Computed values

Q: What does r2SCAN+rVV10 shifted to the HSE06 gap give for Re2SCl8 (C2/m)?
A: The principal refractive index at 589 nm (26° from a) is 2.50, the refractive index nb at 589 nm is 2.66 and the refractive index at 27° from [001] at a wavelength of 589 nm is 4.44.

Q: What does r2SCAN+U give for RhNpO4 (I4_1md, no. 109)?
A: The width of the fully spin-polarized energy window below the VBM is 0.00 eV and the energy separation between the spin-up and spin-down conduction band minima is 0.50 eV.

Q: What does DFT (r2SCAN) give for Ti9ZnAl2 (P4/mmm)?
A: The ΔEf is -0.22 eV atom⁻¹.

Q: What does DFT (r2SCAN) give for LaCrO4(OH) (P2_1/c, no. 14)?
A: The energy offset between the first and second valence bands is 0.00 eV.

Q: What does r2SCAN+rVV10 shifted to the HSE06 gap give for C5H8S2 (P2_1/c, no. 14)?
A: The principal refractive index at 589 nm (21° from a) is 1.78, the refractive index nb at 589 nm is 1.85 and the refractive index at 39° from [001] at a wavelength of 589 nm is 1.86.

Q: What does DFT (r2SCAN) give for Ba2AgZn3In4 (P-4m2, no. 115)?
A: The computed energy band gap is 0.00 eV.

Q: What does r2SCAN shifted to the HSE06 gap give for CsMgPO4 (caesium magnesium phosphate) (Pnma, no. 62)?
A: The index of refraction for a-polarized light (589 nm) is 1.57, the refractive index nb at 589 nm is 1.56 and the refractive index for 589 nm light polarised parallel to the c-axis is 1.57.

Task: estimate the DFT (r2SCAN) result for CsPbRhF6 (Imma, no. 74).
Answer: energy offset between the first and second valence bands 0.13 eV

Task: estimate the r2SCAN+U result for CaBiMn2O6 (Pmn2_1, no. 31).
Answer: average volume per atom 11.2 Å³ per atom

Q: What does DFT (r2SCAN) give for Sc5RuPt4 (P4/mmm, no. 123)?
A: The computed band gap in the presence of spin-orbit coupling is 0.00 eV.

Task: estimate the r2SCAN+rVV10 result for K2Bi2SnS6 (C2/m, no. 12).
Answer: K 3p orbital occupancy per atom 6.0, centroid of the occupied K 3p PDOS (E_VBM = 0) -13.43 eV, Bi 6s orbital occupancy per atom 2.0, centroid of the occupied Bi 6s PDOS (E_VBM = 0) -9.70 eV, Bi 6p orbital occupancy per atom 2.2 and Sn 5s orbital occupancy per atom 1.2

Q: What does DFT (r2SCAN) give for RhPt2Cu5 (I4/mmm, no. 139)?
A: The spectral reflectance R(λ) at 450 nm is 59 %, the spectral reflectance R(λ) at 550 nm is 62 %, the spectral reflectance R(λ) at 633 nm is 68 % and the spectral reflectance R(λ) at 650 nm is 68 %.

Task: estimate the r2SCAN+U result for monoclinic LaMn7O12.
Answer: density 5.65 g/cm^3

Q: What does DFT (r2SCAN) give for the 119Sn Mössbauer parameters of Rh4PtZn2Sn (P4/mmm, no. 123)?
A: The Sn Mössbauer isomer shift with respect to CaSnO3 or SnO2 is 1.29 mm/s, the Sn quadrupole splitting is -0.08 mm/s, the electric field gradient (EFG) Vzz at tin nuclei is 0.96 ×10²¹ V/m² and the (Vxx − Vyy)/Vzz at the Sn site is 0.00.

Task: estimate the DFT (r2SCAN) result for MnCu2Al3 (P4/mmm, no. 123).
Answer: Mn 3d orbital occupancy per atom 5.9, centre of gravity of the occupied Mn 3d states with respect to the Fermi energy -2.51 eV, Cu 3d orbital occupancy per atom 9.7, centre of gravity of the occupied Cu 3d states with respect to the Fermi energy -4.40 eV, Al 3p orbital occupancy per atom 2.5 and centre of gravity of the occupied Al 3p states with respect to the Fermi energy -4.47 eV

Q: What does DFT (r2SCAN) give for Ta6Ru5Rh (C2/m, no. 12)?
A: The partial DOS of Ta 5d states at EF per eV and Ta atom is 0.47, the partial DOS of Ru 4d states at EF per eV and Ru atom is 0.34 and the partial DOS of Rh 4d states at EF per eV and Rh atom is 0.40.

Task: estimate the r2SCAN+U+rVV10 result for Tl6CoCl8 (R-3m).
Answer: mh (∥ ab) 0.74 mₑ and effective hole mass along the crystallographic c axis 0.76 mₑ

Q: What does DFT (r2SCAN) give for SnNbS2 (P-6m2, no. 187)?
A: The colour parameter L* is 72, the CIELAB a* is 1, the CIELAB b* (+ yellow, − blue) is 1 and the CIE 1976 a,b chroma is 1.

Task: estimate the hybrid DFT (HSE06) result for PdAu6Zn2 (C2/m, no. 12).
Answer: computed energy band gap 0.00 eV

Task: estimate the DFT (r2SCAN) result for TiNbZn (C2/m, no. 12).
Answer: relative change in magnetic moment per unit volumetric strain, (dM/M)/(dV/V) 1.97 and bulk modulus 130 GPa

Task: estimate the r2SCAN+rVV10 shifted to the HSE06 gap result for Cs2RbGaBi2 (Ibam, no. 72).
Answer: computed absorption threshold measured from the band-gap energy 0.23 eV, photon energy at which the direct absorption coefficient reaches 10 μm⁻¹ 1.52 eV, absorption coefficient at 589 nm from direct transitions 22 per μm and limiting efficiency of a 0.5-micrometre-thick solar cell based on the direct absorption spectrum 17.3 %

Q: What does DFT (r2SCAN) give for ScRh3B4 (P6_3/m, no. 176) (remark: metallic, and in good metals electrons carry most of the heat)?
A: The Pugh ratio (K/G) is 2.12, the longitudinal acoustic velocity is 7.07 km/s, the shear-wave speed cs is 3.80 km/s, the Debye velocity is 4.25 km/s, the Debye temperature (ΘD) is 577 K and the theoretical minimum κL is 1.7 W/mK.

Task: estimate the DFT (r2SCAN) result for Zr3Rh4Si4 (Immm).
Answer: electric field gradient (EFG) Vzz at rhodium nuclei -4.53 ×10²¹ V/m² and (Vxx − Vyy)/Vzz at the Rh site 0.61

Task: estimate the DFT (r2SCAN) result for PdV2S5 (C2/m, no. 12).
Answer: bulk modulus K 55 GPa